DFT results

clean W(110), reaction [C4H10O3P]H* + Hf(NEtMe)4 → [C4H10O3P]Hf(NEtMe)3* + HNEtMe (Hf(NEtMe)4 = tetrakis(ethylmethylamido)hafnium) at a full inhibitor layer of butylphosphonic acid (bound by BuPO3H2 → PC4H10O3* + ½ H2; 5.4 per nm²), 1.48 nm² cell by r2SCAN+rVV10 (remark: not checked against measurements; from a constrained structure, not a true saddle) → ΔE‡ relative to the separated reactants 5.22 eV, ETS − EIS, with the adsorbed state as initial state (IS) 5.94 eV
gas-phase formation of Nb(CH3O)Cl4 and HCl from NbCl5 and CH3OH by protonolysis by PBE0-D3(BJ)//ωB97X-D3(BJ) (remark: the same calculation in ωB97M-V missed its lab check on transition metals' reaction enthalpies) → ΔHr(T = 298 K) -34.5 kJ/mol
Al-for-Zr substitution at the (010)-plane 180° ferroelectric domain wall in o-phase (Pca2_1) ZrO2, with the tetragonal pattern kept and the polar layers in register, charge -1, defect at (0, 0, 0) of the non-polar parent's cell, one defect per 54 Å² of wall by HSE06 on r2SCAN+rVV10 geometries (remark: not checked against measurements; the wall slides freely from some places; uncorrected for its images' field, which can attract the wall) → trapping energy of the defect at the domain wall, positive if attractive 0.421 eV
tetragonal Ti2N (dititanium nitride) [P4_2/mnm], Ag incorporated on the N sublattice by r²SCAN (remark: not checked against measurements) → Ag impurity formation energy, referenced to bulk Ag and N2 9.30 eV
clean Si(100)-p(2×2) buckled-dimer surface after addition of 10.2 F atoms per nm², recoil ejection of SiF2 from the surface, kick along the outward normal to the group SiF2 as a whole, which has 2 Si-Si bonds to the surface and whose Si lies 1.49 Å below the highest atom, 1.18 nm² cell at 0 K by r²SCAN (remark: this method missed its lab check on differences between elements' cohesive energies) → ΔE for removal of neutral SiF2 to infinity (all atoms frozen) 3.45 eV
reactant-side complex in the gas-phase protolytic ligand exchange TiBr4 + (CH3)2NNH2 → Ti(CH3N(CH3)NH)Br3 + HBr, singlet by ωB97X-D3(BJ) → relative entropy at 298 K and 1 bar (vs. separated reactants) -177.5 J/(mol K), net Hirshfeld charge on the first reactant moiety -0.42 e
gas-phase dissociation AlH2(hmds)⁻ → AlH2⁻ + hmds, hmds: bis(trimethylsilyl)amido by ωB97M-V//ωB97X-D3(BJ) (remark: not checked against measurements) → 0 K dissociation energy 3.95 eV
amorphous SiO2 surface with 4.1 OH groups per nm², band of the symmetric C-H stretch of CH2 bonded to C and Si (one mode per cell) at the reacting site after the step O-H* + Si(nPr)(OMe)3 → O-Si(nPr)(OMe)2* + MeOH, 1.5 nm² cell by r2SCAN+rVV10 (remark: such values missed their lab check in r2SCAN+rVV10; one small patch, and a learned potential made the glass; the product may have lower forms) → harmonic vibrational wavenumber ν̃ 2991 cm^-1, anharmonic vibrational frequency in the Morse approximation 2861 cm^-1, harmonic frequency with H replaced by D 2176 cm^-1
an isolated pair of neutral Ar and Pt atoms, lowest electronic state found, relative to the separate atoms by scalar-relativistic CCSD(T) (remark: not checked against measurements) → V(r = 0.9 Å) 229.9 eV
native oxide of tungsten, modeled as amorphous WO3 with 4.1 OH per nm², HfCl4 adsorbed on a full inhibitor layer of bis(dimethylamino)dimethylsilane (bound by SiMe2(NMe2)2 + 2 H* → SiC4H13N* + C2H7N; 2.0 per nm²), less one molecule per cell,, 1.46 nm² cell by optB88-vdW//r2SCAN+rVV10 (remark: not checked against measurements; one patch of a glass that a learned potential made) → molecular adsorption energy (negative if bound) -2.02 eV
aqueous cleavage of the Si-O bond of Si(OSi(OH)3)F2-OSi(OH)3 (a cluster model of SiO2) by water, 3 further explicit waters, in pure water, associative path by PBE0-D3(BJ)/SMD//B3LYP-D4 (remark: this method missed its lab check) → Gibbs free energy barrier at 25 °C (largest rise from the reactants or any preceding minimum) 43.9 kJ/mol, lg(k/s⁻¹) per bond from Eyring theory in pure H2O at 25 °C 5.1
rock-salt ZrN Σ3 (110)/(114)[1-10] asymmetric tilt grain boundary by r²SCAN → distance from the center of the largest interstitial hole to the nearest nucleus 2.21 angstrom
(0001) slab of AlN in the wurtzite structure between the SrO faces of shorted SrIrO3(001) electrodes, 8 cation planes thick, cubic perovskite SrIrO3 strained to fit the film, abrupt single-domain model by LDA on r2SCAN+rVV10 geometries (remark: the same calculation in r2SCAN+rVV10 missed its lab check; an electrode reconstructed; carriers spilled into the film in r2SCAN+rVV10, so barriers and fields reflect a pinned band edge, not the interface; includes any change in the interface's bonding) → change in electron Schottky barrier height on polarization reversal (P away from minus toward the electrode) 2.77 eV
(CH3)3CN* → CH3C(CH2)(CH3)N* + H* on Mo(321) by optB88-vdW//rev-vdW-DF2 (remark: not checked against measurements) → reaction energy with each species adsorbed separately -0.62 eV
single adatom of W on Ta(110) with one quarter of its top-layer sites taken by In by r2SCAN+rVV10 (remark: not checked against measurements; a lower route may have been missed; probably depends on the cell's size; the added element's arrangement is assumed) → adatom migration barrier for hopping in the most favorable direction 1.650 eV
a free-standing (001) film of 3 cation layers cut from polar orthorhombic (Pca21) Hf0.5Zr0.5O2, polar axis c, Hf and Zr in alternate planes, with 1 × (F⁻ added on the positive face and O replaced by F on the negative face) per 26 Å² cell by PBEsol on r2SCAN+rVV10 geometries (remark: not checked against measurements) → surface energy per unit area (mean of both faces, relative to the crystal and free HF and H2O at 0 K) 1.02 J/m^2, ΔE vs. bulk m-phase (P21/c) and free HF and H2O at 0 K 616.4 meV per cation, ΔE_bulk of the parent phase relative to the m-phase (P21/c) 55.8 meV per cation, E(modified film + released H2O) − E(bare film + consumed HF), per pair of charges added to the faces -3.825 eV, ΔE_vac (P+ surface minus P− surface) -1.24 eV